First-principles data

rhombohedral ZnPbSe$_{2}$ (R-3m, No. 166), -3.6% biaxial strain in the (0001) plane, other dimensions held; revPBE+D3(BJ); E(ε) − E(0) 29.40 meV per atom; average in-plane stress (σ$_{xx}$ + σ$_{yy}$)/2 (tensile > 0) -6.087 GPa
tetragonal SnTiBa$_{2}$O$_{6}$ (P4/mmm, No. 123), -1.2% uniaxial strain along [001]; PET-MAD-S 1.6 (machine-learned potential); E(ε) − E(0) 1.655 meV per atom; axial stress under uniaxial loading (tensile positive) -3.304 GPa
orthorhombic Ni$_{2}$FeMn (Pmmm, No. 47), -1% biaxial strain in the (001) plane; PET-OMat-S (machine-learned potential) (remark: doubtful: it relaxed to a cell whose proportions differ from the given one's by over 8%); E(ε) − E(0) 2.135 meV per atom; average in-plane stress (σ$_{xx}$ + σ$_{yy}$)/2 (tensile > 0) -2.892 GPa
orthorhombic Ti$_{3}$NbO$_{8}$ (Immm, No. 71), -1% biaxial strain in the (001) plane; DFT-PBEsol; E(ε) − E(0) 4.255 meV per atom; average in-plane stress (σ$_{xx}$ + σ$_{yy}$)/2 (tensile > 0) -6.165 GPa
GaInS$_{2}$, freestanding sheet, +2% biaxial strain in its plane; DFT-PBE; E(ε) − E(0) 5.513 meV per atom; average in-plane stress (tensile positive) 1.550 N/m
w-boron arsenide, -1.2% biaxial strain in the (0001) plane; DFT-PBEsol; E(ε) − E(0) 4.941 meV per atom; average in-plane stress (σ$_{xx}$ + σ$_{yy}$)/2 (tensile > 0) -4.896 GPa
zinc-blende gallium(III) nitride, +3% biaxial strain in the (001) plane; optB88-vdW; E(ε) − E(0) 13.66 meV per atom; average in-plane stress (σ$_{xx}$ + σ$_{yy}$)/2 (tensile > 0) 5.941 GPa
hexagonal ScN (scandium mononitride) (P6$_{3}$/mmc, No. 194), +3.38% shear strain between [0001] and [1-100]; PET-MAD-S 1.6 (machine-learned potential); E(ε) − E(0) 6.783 meV per atom; shear stress component 4.748 GPa
rutile TiO2 (P42/mnm), +1.5% uniaxial strain along [110]; GFN1-xTB (tight binding); E(ε) − E(0) 1.485 meV per atom; axial stress under uniaxial loading (tensile positive) 3.377 GPa
trigonal SiGe (P-3m1, No. 164), -4.5% uniaxial strain along [0001], other dimensions held; DFT-PBEsol; E(ε) − E(0) 26.21 meV per atom; axial stress under uniaxial loading (tensile positive) -8.831 GPa
monoclinic ZrCu (Cm, No. 8), +3% biaxial strain in the (010) plane, other dimensions held; PET-OMAD-S (machine-learned potential); E(ε) − E(0) 21.77 meV per atom; average in-plane stress (σ$_{xx}$ + σ$_{yy}$)/2 (tensile > 0) 6.470 GPa
tetragonal Al$_{2}$PSb (P-4m2, No. 115), +1.2% uniaxial strain along [100]; DFT-PBE; E(ε) − E(0) 1.016 meV per atom; axial stress under uniaxial loading (tensile positive) 1.132 GPa
trigonal In$_{2}$BAs$_{3}$ (P3m1, No. 156), +1% uniaxial strain along [0001], other dimensions held; MACE-MPA-0 (machine-learned potential); E(ε) − E(0) 0.879 meV per atom; axial stress under uniaxial loading (tensile positive) 1.126 GPa
monoclinic Ti$_{3}$ZrSi$_{3}$Ge (Pm, No. 6), -4.5% biaxial strain in the (001) plane; PET-OMat-S (machine-learned potential); E(ε) − E(0) 52.73 meV per atom; average in-plane stress (σ$_{xx}$ + σ$_{yy}$)/2 (tensile > 0) -12.02 GPa
trigonal MoCrN$_{2}$ (P-3m1, No. 164), +0.5% biaxial strain in the (10-10) plane; MACE-MPA-0 (machine-learned potential); E(ε) − E(0) 1.043 meV per atom; average in-plane stress (σ$_{xx}$ + σ$_{yy}$)/2 (tensile > 0) 3.649 GPa
cubic FeBaO$_{3}$, +1% biaxial strain in the (001) plane; MACE-MPA-0 (machine-learned potential); E(ε) − E(0) 1.529 meV per atom; average in-plane stress (σ$_{xx}$ + σ$_{yy}$)/2 (tensile > 0) 1.844 GPa